formula	space group	theory	formation energy [eV/atom]
Y$_2$AuGa$_3$	No. 156	r2SCAN	-0.8
CuMg2InS4	I-42m	r2SCAN	-1.1
P$_4$O$_9$	No. 167	r2SCAN+rVV10	-2.0
BaAgScTe3	Cmcm	r2SCANh	-1.4
KSrNb2O6	Fm-3m	r2SCAN	-3.0
Cu8MgBe15Ga8Te32	P-4	HSEsol	-0.4
CoMnAs$_2$O$_6$	No. 15	r2SCAN+U	-1.4
Ti4TaN4	I4/m	PBEsol	-1.7